First-principles data

At the HSE06 on r2SCAN geometries level, an O atom (bonded to 1 In and 2 Ga; 2.75 Å from the defect) at an O vacancy (charge +2; the missing O was bonded to 1 In and 2 Ga; nearest metals Ga at 1.9 Å, In at 2.2 Å, Ga at 2.3 Å, Ga at 3.2 Å and Ga at 3.3 Å) in amorphous ternary oxide containing indium and gallium in a mole ratio of 1 to 5 (remark: such values missed their lab check; a learned potential made the glass) shows a ¹⁷O quadrupole coupling constant (C_Q) of 5.78 MHz.

At the r2SCAN+rVV10 level, a Nb atom (in Cl3Nb; bonded to 3 Cl, and to 4 Si and 3 Co of the surface) of reacted NbCl5 (split into Cl3Nb (on Co and Si) and 2 × Cl (on Si)) on pristine CoSi2(111) terminated by a complete Si–Co–Si triple layer (surface concentration Γ = 0.91 nm⁻²) (remark: other products may be lower) shows a shortest Nb-Cl bond distance of 2.33 angstrom, a longest Nb–Cl bond length of 2.67 angstrom, a shortest adsorbate–surface Nb–Si distance of 2.46 angstrom, a length of the longest bond from niobium to surface silicon of 2.77 angstrom, a shortest adsorbate–surface Nb–Co distance of 2.66 angstrom and a length of the longest bond from niobium to surface cobalt of 2.96 angstrom.